Calculated properties

Calculations on Ba3SnS4 in Pmm2 with PBEsol yield a volume per atom of 30.1 Å^3/atom.
With PBEsol, we obtain for monoclinic Ca4PSbBr2 in P2/m a volume per atom of 28.5 Å^3/atom.
Calculations on Sn$_{2}$PbSi in P3m1 with r2SCAN yield a volume per atom of 32.5 Å^3/atom.
With r2SCAN+rVV10, we obtain for YGaSi2 in P4/mmm a volume per atom of 18.2 Å^3/atom.